Calculated properties

Formula	Symmetry	System	Functional	Remark	Result
Si2N2O	Cmc21	Bi on Si's site, net spin 1 μB at charge -2 and 0 μB at charge -3, in a metastable form at charge -2	r2SCAN	it has rearranged away from the named sites; one charge is never the lowest (negative U); the same atoms are lower as another defect; such energies were too low in their lab check	vertical photoionization energy (electron release from charge -3) 2.00 eV; vertical emission energy if radiative (hole capture at charge -3) 3.63 eV
slab model of the tetragonal Hf0.5Zr0.5O2 (110) surface (P42/nmc, free-standing, 6 cation layers)	-	indexed with a = 3.6 Å, b = 3.6 Å, c = 5.2 Å, Hf and Zr on alternating planes, each surface with 1 × (2 Cl in place of one O) per 26 Å²	r2SCAN on r2SCAN+rVV10 geometries	not checked against measurements; the film left that phase as it relaxed, and what it became depends on the search; the bare film is only metastable	energy change from the bare film (per O replaced by 2 Cl, taking up HCl and giving off H2O, negative if favorable) -1.896 eV
gaseous Si(iBu)Cl3	-	name: trichloro(isobutyl)silane	binary-encounter-Bethe (BEB) theory on G0W0 levels//ωB97X-D3(BJ)	not checked against measurements	electron energy at the peak of the ionization cross section 70 eV
aqueous-phase reaction between S(O)2(OH)(OOH) and GeH(OH)2(SiH3) forming H2SO4 and GeH(OH)2(OSiH3)	-	undissociated species, c = 1 mol/L, pure H2O as implicit solvent only	ωB97M-V/SMD//B3LYP-D4	checked against only a few measurements	Gibbs energy of reaction at 25 °C -476.8 kJ/mol; electronic energy of reaction -481.4 kJ/mol
O4SiZr	#141	La_Zr–N_O complex, charge 0, spin 1, about Cs symmetry, nucleus: N with 1 Si at 1.79 Å, 1 Zr at 2.29 Å and 1 La at 2.67 Å, part of the defect and with the most spin	HSE06	the ground state is unsure	net p spin on the atom (in its PAW sphere) 1.108 electrons
C	Fd-3m	Au on C's site, charge 0, spin 3/2, about Td symmetry, nucleus: C with 4 C at 1.49 to 1.56 Å, 2.59 Å from the atom with the most spin, mean of 12 alike	DD-PBE0 on HSE06 geometries	-	isotropic ¹³C hyperfine coupling a -3.56 MHz; axial ¹³C hyperfine coupling b (A∥ = a + 2b) 0.55 MHz; net spin on the atom (in its Voronoi cell) 0.011 electrons
α-cristobalite SiO2(101) with 4.9 single silanols per nm²	-	band of the Si-O stretch of OH bonded to Ru and Si (one mode per cell) at the reacting site after the step O-H* + Ru(EtCp)(dmpd) → O-Ru(EtCp)* + Hdmpd (dmpd = 2,4-dimethylpentadienyl), 1.6 nm² cell	PBEsol	the product may have lower forms	mean length of the stretching bonds 1.668 Å
otherwise uncovered Si0.5Ge0.5(001)-2×1, commensurate with the silicon lattice at −2.0% strain	-	reaction SbH2* → SbH* + H* (decomposition of an adsorbed fragment; the group's H moves to a surface Si atom that is three or more bonds from its site, and its Sb atom bonds to a surface Ge atom that is two bonds from its site) at the two atoms of one dimer (Si-SbH2 and Si-H), 2.36 nm² supercell	r2SCAN+rVV10	a bare dimer is flat rather than buckled in some state; a state with two lone dangling bonds may have a lower, spin-polarized form; one random arrangement of the alloy	zero-point correction to the reaction energy 0.05 eV
amorphous InZnO_x (In/Zn = 1/2)	-	O atom (bonded to 2 In and 1 Zn; to 3 In and 1 Zn without the defect; 3.18 Å from the defect) at interstitial H (charge -1; as a hydroxyl; nearest metals Zn at 2.4 Å, Zn at 2.5 Å, In at 2.9 Å, Zn at 3.0 Å and In at 3.1 Å)	LAK on r2SCAN geometries	such values missed their lab check; a learned potential made the glass; it may ionize in a larger cell; metals trap two of the electrons, and in HSE06 such forms are almost never as stable as charge +1; includes a lasting rearrangement of the glass	quadrupole coupling C_Q of ¹⁷O 2.39 MHz
protolytic elimination of HBr from SiBr3OH + H2O to form SiBr2(OH)2 in the gas phase	-	-	CCSD(T)//ωB97X-D3(BJ)	-	reaction enthalpy at 298 K -29.3 kJ/mol
8-formula-unit BaTiO3 perovskite supercell with 1 La substituted for Ba and 1 Al for Ti	-	one special quasirandom structure, stress-free geometry, space group R3m, pseudocubic a ≤ b ≤ c, mechanically clamped single domain at 0 K	r2SCAN+rVV10 with PBEsol's Born charges and ε∞	this method missed its lab check; the cell is polar, so this may be a frozen ferroelectric's response	lowest principal static permittivity 58.5; middle principal static permittivity 109; highest principal static permittivity 109
clean Ge(111)-(2×2) with adatoms	-	reaction Ge2H6(g) → Ge2H5* + H* (dissociative adsorption; Ge2H5 goes to the Ge adatom and H to the Ge rest atom) at an adatom and the nearest rest atom (bare Ge and bare Ge), 1.66 nm² supercell	r2SCAN+rVV10	-	length of the new Ge-Ge bond in the product 2.45 Å; length of the new H-Ge bond in the product 1.54 Å
clean Ru(0001)	-	O atom (bonded to C and Ru; O-C 1.27 Å, O-Ru 2.05 Å) of intact adsorbed Ru(acac)3, coverage = 0.63/nm2	r2SCAN on r2SCAN+rVV10 geometries	partly dissociated, with a bond stretched by over 18%; a charge-transfer final state, so the main line may lie higher	Bader charge of O (with the core hole, counting its charge) -0.71 e; adsorbate's gain of Bader electrons with the core hole (which overstates the charge transfer) 0.93
adsorbate-free rutile-type GeO2(110)	-	ordered monolayer of the alcohol C4H10O (R-OH → RO* + H*, R = butyl, H* on a surface anion), 2.8 × 10¹⁴ molecules/cm², 1 per cell	r2SCAN+rVV10 on rev-vdW-DF2 geometries	this kind of calculation missed its lab check; sensitive to the slab's thickness; such changes were mostly too negative	change in work function on coating (the step in the vacuum level, with no band bending) -1.69 eV
bare W(110)	-	surface W atom (bonded to 10 W, and to 2 Cl of the adsorbate; 0.1 Å above the adsorbate-free surface's top heavy atom) beside the adsorbed product of the step WCl4* → WCl3* + Cl* (earlier: WCl5 dissociates at its bond to Cl), coverage 0.88 per nm²	RPBE ΔSCF on r2SCAN+rVV10 geometries	its lab check passed, but had no case like this; the product may have lower forms	core-level W 4f7/2 binding energy (from the Fermi level, calibrated to one measured line) 31.40 eV; core-level W 4f7/2 binding-energy shift (relative to the substrate's own line) 0.01 eV
hafnon (HfO4Si)	-	point defect N_O	HSE06	-	distance from the N atom to its nearest neighbour, Si (charge -1) 1.64 Å; displacement of the N atom from the lattice site (charge -1) 0.05 Å
H⁺ release from aqueous [La(C2O4)(H2O)6]⁺ to form dissolved [La(C2O4)(OH)(H2O)5]	-	ligand, in any protonation state: oxalate	PBE0-D3(BJ)/SMD//B3LYP-D4 with 12 explicit outer waters	the same calculation in ωB97M-V/SMD missed its lab check; the method's mean absolute error on like measurements is 2.2 log units	pKa at 25 °C 7.8
alpha-GaN	-	Al_Ga–N_i complex, charge +1, Cs symmetry, local vibrational mode: the 5th highest of 6, in a phonon gap	r2SCAN	its lab check passed, but had no case like this	harmonic wavenumber 397 cm-1; harmonic wavenumber (¹⁵N in place of ¹⁴N at the defect's N) 396 cm-1
elementary step CH3OH* → CH3* + OH* over Ir(111) in the presence of 2.9 preadsorbed PF3 species per nm²	-	supercell area of 1.03 nm²	rev-vdW-DF2	-	C-O distance in the transition state (breaking bond) 2.08 Å; magnitude of the transition state's imaginary frequency (rigid slab) 547 cm-1; net Bader charge on the adsorbate in the transition state -0.12 e; zero-point correction to the forward barrier -0.15 eV
Ti_Si at the CoSi2(111) (Si-terminated)/TaN(0001) (WC-type, N-terminated) coincidence interface	-	0.86 nm² of interface per solute atom, surface cell ratio 7:12, relative rotation 10.9°, residual TaN strain -2.2% / -2.2%	r2SCAN	this method missed its lab check; an idealized interface, with no sites tried inside the TaN; a lower structure may exist; the clean interface may be only metastable; the conductor would break within itself first; the fracture surfaces are metastable	Rice-Wang change in the work of separation per solute atom (negative if embrittling) (solute on the TaN fracture surface) -0.77 eV; change in the work of separation per area (solute on the TaN fracture surface) -0.14 J/m²
amorphous GaZnO_x (Ga/Zn = 1/2)	-	Zn atom (bonded to 4 O; 3.56 Å from the defect) at interstitial H (charge -1; as H on metal; nearest metals Zn at 1.6 Å, Zn at 1.6 Å, Ga at 3.0 Å, Zn at 3.5 Å and Zn at 3.6 Å)	r2SCAN	such values missed their lab check; a learned potential made the glass; usually not the lowest form at this charge; includes a lasting rearrangement of the glass	quadrupole coupling C_Q of ⁶⁷Zn 18.0 MHz; field-gradient asymmetry η 0.03
molybdenum at the coincidence-lattice interface of rhodium (111) with the nitrogen-terminated (0001) face of WC-type TaN	-	1.00 nm² of interface per solute atom, surface cell ratio 16:13, relative rotation 13.9°, residual TaN strain 1.5% / 1.5%	r2SCAN	this method missed its lab check; an idealized interface, with no sites tried inside the TaN; the host has moments that may be an artifact; the fracture surfaces are metastable	Rice-Wang change in the work of separation per solute atom (negative if embrittling) (solute on the TaN fracture surface) 0.50 eV; change in the work of separation per area (solute on the TaN fracture surface) 0.08 J/m²
HfO2(-111) (monoclinic, fluorinated, 18.3 F/nm²)	-	one impact of a neutral 75 eV Ar atom, incident along the normal, aimed at a point 0.1 Å from the middle of the widest gap between the top atoms, on a line that passes 1.73 Å from F 1.0 Å above the top and 1.85 Å from F 0.3 Å above the top, slab at 0 K, depths below the host's highest atom, negative above it	r2SCAN molecular dynamics	one trajectory, not a mean	kinetic energy of the projectile (at 0.7 fs) 75.03 eV; kinetic energy of the projectile (at 4.1 fs) 75.01 eV; kinetic energy of the projectile (at 7.5 fs) 74.61 eV; kinetic energy of the projectile (at 11 fs) 72.48 eV; kinetic energy of the projectile (at 14.5 fs) 62.88 eV; kinetic energy of the projectile (at 19.5 fs) 10.31 eV
m-O2Zr	-	Al_Zr–Y_Zr complex, charge -2, atom: Al with 6 O at 1.87 to 2.11 Å, part of the defect	PBEsol ΔSCF on r2SCAN geometries	such values missed their lab check, which had only other elements	core-level Al 2p binding-energy shift (relative to Al on Zr's site at charge -1) -0.32 eV
single Sb atom adsorbed at the B step edge (triangular microfacet) of Pt(111)	-	-	transition-state theory on r2SCAN+rVV10 with PBEsol's prefactor	this method missed its lab check on barriers; the slab's magnetism may be an artefact	rate per path of hopping on the terrace (25 °C) 5.1e+06 s⁻¹; rate per path of hopping on the terrace (100 °C) 7.1e+07 s⁻¹; rate per path of hopping on the terrace (250 °C) 1.4e+09 s⁻¹; rate per path of hopping on the terrace (400 °C) 7.4e+09 s⁻¹
monoclinic Ga2O3	-	Ca_Ga–V_O complex, CN(Ga site) = 4 O at 1.84 Å on average, CN(O site) = 3 Ga at 1.91 Å on average, total moment 2 μ_B in the +3 charge state and 1 μ_B in the +2 charge state	DD-r2SCAN	the host also self-traps holes; such barriers missed their lab check, and real ones can be far lower	classical capture barrier from the configuration-coordinate curves (hole capture at charge +2) 0.01 eV; Marcus capture barrier (hole capture at charge +2) 0.02 eV
Cu	#225	randomly distributed Ta_Cu substitutional defects, c = 5.8/100 per lattice site	LDA on PBEsol geometries	-	density of states at the Fermi level 0.39 states/(eV atom)
reaction [Hf(C6H4O2)(OH)2(H2O)2] + C6H6O2 ⇌ [Hf(C6H4O2)2(H2O)3] + H2O in aqueous solution	-	ligand, in any protonation state: catecholate	ωB97M-V/SMD//B3LYP-D4 with 12 explicit outer waters	not checked against measurements, and ωB97M-V/SMD's mean absolute error on binding constants is 2.5 log units	log10 of the equilibrium constant at 25 °C 6.9; standard Gibbs energy of reaction at 25 °C -39.5 kJ/mol
amorphous In-Ga oxide (In:Ga = 3:1)	-	In atom (bonded to 6 O; 3.06 Å from the defect) at interstitial H (charge -1; as H on metal; nearest metals In at 1.9 Å, In at 1.9 Å, In at 2.4 Å, In at 3.1 Å and In at 3.2 Å)	r2SCAN	not checked against measurements; a learned potential made the glass; usually not the lowest form at this charge; without the cell's charged background, about 0.2 eV higher per unit of positive charge; with the core hole its sign may differ	initial-state In 1s binding-energy shift (relative to its element's mean in the defect-free film) -0.23 eV; initial-state In 1s binding-energy shift (relative to the same atom without the defect) -0.07 eV
amorphous GaZnO_x (Ga/Zn = 5/1)	-	O atom (bonded to 2 Ga and 1 Zn; 2.40 Å from the defect) at an O vacancy (charge +2; the missing O was bonded to 3 Ga; nearest metals Ga at 2.0 Å, Ga at 2.1 Å, Ga at 2.7 Å, Ga at 2.7 Å and Zn at 3.2 Å)	LAK on r2SCAN geometries	such values missed their lab check; a learned potential made the glass	quadrupole coupling C_Q of ¹⁷O 5.70 MHz
bare tetragonal SrTiO3(001), SrO-ended	-	ordered monolayer of the phosphonic acid C10H6F17O3P (R-PO(OH)2 → RPO3H* + H*, R = 1H,1H,2H,2H-perfluorodecyl, H* on a surface anion), 3.3 × 10¹⁴ molecules/cm², 1 per cell	r2SCAN+rVV10 on rev-vdW-DF2 geometries	not checked against measurements; protons moved, so the layer isn't quite the equation's product; includes a rearrangement of the surface	reaction energy per molecule (from the uncoated surface and the gas, negative if favourable) -3.95 eV
bilayer of GaSe-type Ga2SSe (Se-Ga-Ga-S from the bottom) on HfS2 midway between AbC AccA and AbC BaaB stacking	-	stacking notation starts at the bottom, capitals mark anions, common in-plane lattice imposed on the layers	LDA	not checked against measurements	energy relative to AbC AccA stacking 22.12 meV per unit cell; interlayer spacing between the facing atomic planes 3.103 Å; electrostatic potential step (vacuum above minus below) -138.0 mV